First-principles data

We ran hybrid DFT (HSE06) on Y3NiIn5 in No. 189 and found that its lowest zone-center optical phonon frequency (negative if imaginary) is 79.05 1/cm.
When KBaSb in P-62m is calculated with AM05, the formation energy from the elements is -0.84 eV atom⁻¹.
When Ca3OTe2 in No. 164 is calculated with DFT (PBEsol), the lowest zone-center optical phonon frequency (negative if imaginary) is -66.21 1/cm.
When CrB3 in No. 166 is calculated with DFT (r2SCAN), the average volume per atom is 7.4 Å3/atom.
When ErSeBr in No. 59 is calculated with MS-B86bl (remark: not the ground state; doubtful: it includes the strain energy of another functional's geometry), the formation energy from the elements is -1.89 eV atom⁻¹.
We ran hybrid DFT (HSE06) on CsAuSe2 in No. 127 and found that its unit-cell parameter a is 8.448 Å, its length of lattice vector c is 3.754 Å, its ρ_calc is 6.046 g/cm3, its mean distance to the closest neighbouring atom is 2.802 Å, its min. Au–1NN distance is 2.484 Å and its longest center-to-vertex distance in the Au coordination polyhedron is 2.484 Å.
We ran DFT (PBEsol) on Mo3Si4Ge2 in C2 and found that its average volume per atom is 13.8 Å3/atom.
When AlF3 in Pm-3m is calculated with PBE0, the theoretical lowest direct bandgap is 11.60 eV. Measurements on AlF3 (R-3c) find a band gap of 11.0 eV (approximate value).
We ran DFT (r2SCAN) on AgSbH6 in No. 139 and found that its theoretical band gap is 0.00 eV.
We ran DFT (r2SCAN) on Sc2GaAlN4 in No. 82 (uniaxial strain ∥ [110]: +3%) and found that its theoretical lowest direct bandgap is 3.359 eV.
When cubic Ba2BiTaO6 in No. 225 (5 GPa) is calculated with DFT (PBEsol), the m_e* is 0.75 mₑ.
We ran MACE-MPA-0 (machine-learned potential) on La2NiAl4Si2 in I4/mmm and found that its compression modulus is 76 GPa.